A neutral selenium-on-sulfur antisite defect (Se_{S}) (site 2 of 3) in a sheet of NbWS₃Se (supercell size: 36 atoms) was studied in r2SCAN+SOC (remark: doubtful), where its vacuum work function equals 5.95 eV.